Calculated properties

Calculations on Sr on Zr's site in monoclinic ZrO2 in P21/c (with the pure elements as reservoirs) with rev-vdW-DF2 with HSE06 band edges (remark: not checked against measurements) yield a defect formation energy E^f for a mid-gap Fermi level of 4.30 eV and a lowest-formation-energy charge state at midgap of -2 e.
With LAK on r2SCAN geometries, we obtain for a Zn atom (neighbours O at 1.89, 2.03, 2.05 and 2.08 Å; nearest metal Ga at 3.01 Å; 4.73 Å from the defect) at an O vacancy (charge +1; the missing O was bonded to 3 Ga; nearest metals Ga at 1.7 Å, Ga at 1.7 Å, Zn at 3.1 Å, Ga at 3.3 Å and Zn at 3.3 Å) in non-crystalline In–Ga–Zn oxide with [In]:[Ga]:[Zn] = 1:3:2 (remark: a learned potential made the glass; this form is never the stable one in HSE06) an atomic s spin population ρ_s in the PAW sphere of 0.003 electrons, an α minus β p-electron population in the atom's PAW sphere of 0.002 electrons and a spin-up minus spin-down d occupation in the atom's PAW sphere of 0.001 electrons.
With ωB97X-D3(BJ), we obtain for gaseous NF (name: nitrogen monofluoride) a distance between N and F of 1.309 Å.
Calculations on an isolated K⁰–Y⁰ atom pair (putative electronic ground state) with scalar-relativistic r2SCAN yield a gap from the lowest to the next electron configuration found with the atoms 0.6 Å apart of 0.27 eV, a gap from the lowest to the next electron configuration found with the atoms 0.7 Å apart of 0.57 eV, a gap from the lowest to the next electron configuration found with the atoms 0.8 Å apart of 0.87 eV, a gap from the lowest to the next electron configuration found with the atoms 0.9 Å apart of 0.15 eV, a gap from the lowest to the next electron configuration found with the atoms 1 Å apart of 0.01 eV and a gap from the lowest to the next electron configuration found with the atoms 1.1 Å apart of 0.18 eV.
Calculations on a Mo atom (bonded to O and 4 Cl, and to O of the surface) of intact adsorbed MoOCl4 on a-SiO2 functionalized with OH at 4.1 groups/nm² (θ = 0.69 nm⁻²) with r2SCAN on r2SCAN+rVV10 geometries (remark: one small patch, and a learned potential made the glass; the surface is metastable, as it has a lower form; less sure, as electrons probably drifted into a level that the hole pulls down) yield a QTAIM charge of Mo in the presence of the core hole, including the hole's charge of 2.08 e and a Bader electron gain ΔN of the adsorbate in response to core ionization (overestimates the transferred charge) of 0.13.
With r2SCAN-D4//ωB97X-D3(BJ), we obtain for the gas-phase dissociative electron attachment e⁻ + PH(NHMe)2 → PH(NHMe) + NHMe⁻ (remark: not checked against measurements) a thermochemical threshold E_th(0 K) of 2.58 eV.
With r2SCAN ΔSCF, we obtain for B on C's site next to a vacancy of Si in 4H-SiC in P63mc (4H polytype, charge -3, on the Si site with 4 C at 1.88 to 1.89 Å and the C site with 4 Si at 1.88 to 1.90 Å, atom: B with 3 Si at 1.93 to 1.95 Å, part of the defect) (remark: such values missed their lab check, which had only other elements; less sure, as charge may have moved towards the hole) a B 1s core-level shift with respect to B_Si in the -1 charge state of -3.01 eV and a final-state screening term in ΔE_B(B 1s) relative to B_Si(q = -1) of -0.86 eV.
Calculations on SiCl4 adsorbed on bare bixbyite Y2O3(111) (coverage 0.52 per nm², intact) with r2SCAN+rVV10 (remark: at best metastable, as a reacted form is lower in r2SCAN+rVV10) yield a total Bader charge summed over the adsorbate atoms, net of nuclear charge of -0.02 e and an adsorption-induced change in vacuum level, ΔE_vac of -0.32 eV.